GGA-PBE predicts that orthorhombic platinum silicide (Pnma) (+2% biaxial strain in the (001) plane, other dimensions held) has a mean distance to the nearest neighbour of 2.445 Å, a shortest distance from Si to its first shell of neighbours of 2.445 Å and a longest distance from Si to its first shell of neighbours of 2.951 Å.

GGA-PBE predicts that rhombohedral Y$_{3}$LuO$_{6}$ (R3) (+3.6% biaxial strain in the (0001) plane, other dimensions held) has a mean distance to the nearest neighbour of 2.291 Å, a shortest distance from Y to its first shell of neighbours of 2.303 Å and a longest distance from Y to its first shell of neighbours of 2.410 Å.

GGA-PBEsol gives Rb2Cu2Cl3Br3 (Cm) (+2% uniaxial strain along [100], other dimensions held) a mean distance to the nearest neighbour of 2.572 Å, a shortest distance from Cl to its first shell of neighbours of 2.309 Å and a longest distance from Cl to its first shell of neighbours of 2.498 Å.

PBE+D3(BJ) predicts that tetragonal PbSnO$_{2}$ (P4mm) (+2% uniaxial strain along [001], other dimensions held) has a mean distance to the nearest neighbour of 2.259 Å, a shortest distance from Sn to its first shell of neighbours of 2.224 Å and a longest distance from Sn to its first shell of neighbours of 2.224 Å.

GGA-PBEsol gives rhombohedral ZrYAg$_{6}$ (R$\bar{3}$m) (on the lattice of ErYAg6) a mean distance to the nearest neighbour of 2.871 Å and a mean distance from the Zr site to its 8 nearest neighbours of 2.905 Å.

GGA-PBEsol gives trigonal Cu$_{4}$InGa$_{3}$O$_{8}$ (P$\bar{3}$m1) (+1.5% shear strain between [11-20] and [0001]) a mean distance to the nearest neighbour of 1.886 Å, a shortest distance from O to its first shell of neighbours of 1.830 Å and a longest distance from O to its first shell of neighbours of 2.018 Å.

GGA-PBE predicts that orthorhombic NbWO$_{4}$ (Cmmm) (+3% biaxial strain in the (001) plane, other dimensions held) has a mean distance to the nearest neighbour of 2.053 Å, a shortest distance from Nb to its first shell of neighbours of 2.128 Å and a longest distance from Nb to its first shell of neighbours of 2.129 Å.

GGA-PBE predicts that orthorhombic Ta$_{2}$NbC$_{3}$ (Immm) (+1.8% shear strain between [100] and [010]) has a mean distance to the nearest neighbour of 2.234 Å, a shortest distance from Ta to its first shell of neighbours of 2.231 Å and a longest distance from Ta to its first shell of neighbours of 2.241 Å.